Computed values

formula & space group & functional & remark & mixing energy relative to Au2Cu and Au2Zn in the C2/m structure [meV/atom] \\
\hline
Au6Zn2Cu & P-1 & vdW-DF3-opt1 & doubtful: the cell and its end members may not have kept one structure & -7.288 \\